First-principles data

We ran MS2 on CLi4O6Ti (No. 5) and found that its hole effective mass mh* harmonically averaged over directions is 1.984 m0.
When CaCs2O12V4 (No. 123) is calculated with TPSS, the hole effective mass mh* harmonically averaged over directions is 2.722 m0.
We ran GLLB-SC on Al2PSb (R3m) (-2% uniaxial strain along [0001]) and found that its hole effective mass mh* harmonically averaged over directions is 0.258 m0.
We ran GGA-PBEsol on MgPb4Se2Te3 (No. 119) and found that its hole effective mass mh* harmonically averaged over directions is 0.465 m0.
When AlIn2N3 (No. 71) (on the lattice of Sc2AlN3) is calculated with DFT-LDA, the hole effective mass mh* harmonically averaged over directions is 0.517 m0.
We ran revPBE on Sn3S4Se2 (P3m1) and found that its hole effective mass mh* harmonically averaged over directions is 0.659 m0.
When Ca3O4Zn (No. 44) is calculated with GGA-PBE, the hole effective mass mh* harmonically averaged over directions is 1.004 m0.
When TaVO5 (P2/m) is calculated with r²SCAN (remark: doubtful), the hole effective mass mh* harmonically averaged over directions is 1.748 m0.
We ran DFT-LDA on ordered Sc0.75In0.25N (No. 139) and found that its hole effective mass mh* harmonically averaged over directions is 0.483 m0.
When AlB3P4 (No. 25) is calculated with rev-vdW-DF2 (remark: doubtful), the hole effective mass mh* harmonically averaged over directions is 0.469 m0.
We ran r²SCAN on ordered Ge0.25Si0.75 (No. 156) and found that its hole effective mass mh* harmonically averaged over directions is 0.214 m0.
When vacancy-ordered double perovskite cesium hexachlorogermanate (on the lattice of Cs2SnCl6) is calculated with GGA-PBE (remark: doubtful), the hole effective mass mh* harmonically averaged over directions is 2.827 m0.